When Cu2Al2HfSnO8 (Imm2) is calculated with DFT (PBEsol), the D(E) averaged from about 0.4 eV below to about 0.4 eV above E_F is 0.289 states/eV per atom, the electron spin polarization in an energy window around E_F is -30.63 % and the maximum atom-resolved spin moment is 0.167 μ_B.
We ran PET-OMat-S (machine-learned potential) on HfTaGa4 (Pmmm) and found that its compression modulus is 105 GPa.
When MoAl2 (I4/mmm) is calculated with DFT (PBE), the lowest zone-center optical phonon frequency (negative if imaginary) is 241.8 1/cm.
We ran DFT (PBEsol) on YLiTi2O6 (Pmn21) and found that its formation energy from the elements is -3.2 eV atom⁻¹.
When Cd3Sc2O6 (R3m) is calculated with SevenNet-0 (machine-learned potential), the formation energy from the elements is -2.1 eV atom⁻¹.
We ran PW91 on Na3LiBr4 (P-43m) and found that its effective mass of electrons is 0.42 m0.
When Au3Bi2PS6 (P-3m1) is calculated with MACE-MPA-0 (machine-learned potential), the lowest zone-center optical phonon frequency (negative if imaginary) is -265.9 1/cm.
We ran DFT (PBEsol) on Ra2SrP2O8 (R-3m) and found that its formation energy from the elements is -2.9 eV atom⁻¹.
When Hf3Zr3O2 (C2) (+1% biaxial strain in the (001) plane) is calculated with DFT (PBEsol), the unit cell dimension a is 9.700 angstrom, the unit cell dimension b is 5.603 angstrom, the unit-cell edge length c is 5.079 angstrom, the density is 10.12 g/cm³, the ⟨d_NN⟩ is 2.236 angstrom and the minimum first-shell coordination distance d_min of O is 2.223 angstrom.
We ran DFT (PBE) on NaLaTi2O6 (P4/mmm) (remark: without LO-TO splitting) and found that its top zone-centre optical mode is 749 1/cm.
When Cd2SeTe (P4/mmm) (at 1.5 GPa) is calculated with MS2, the D(E) averaged from about 0.2 eV below to about 0.2 eV above E_F is 0.303 states/eV per atom and the ⟨v_F⟩ is 4.573 10⁵ m/s.
We ran DFT (r2SCAN) on barium zirconate (P4mm) (on the lattice of PbZrO3) and found that its ⟨d_NN⟩ is 2.253 angstrom and its ⟨d_NN⟩ (Ba site, 4-fold coordination) is 2.923 angstrom.
We ran SevenNet-l3i5 (machine-learned potential) on zirconium silicate (P4/mmm) and found that its formation energy from the elements is -2.3 eV atom⁻¹. Experiment gives ZrSiO4 (phase not stated) a formation enthalpy of -2023.8 kJ/mol (298 K).
When TaNb2AsO10 (Pm) is calculated with TPSS, the effective mass of electrons is 0.77 m0.
When Ga3AlN4 (P-43m) (-0.5% uniaxial strain along [111]) is calculated with GFN1-xTB (tight binding), the volume is 13 Å3/atom.
We ran rev-vdW-DF2 on cadmium chloride (R-3m) (+1.5% shear strain between [1-100] and [0001]) (remark: without LO-TO splitting) and found that its top zone-centre optical mode is 224 1/cm.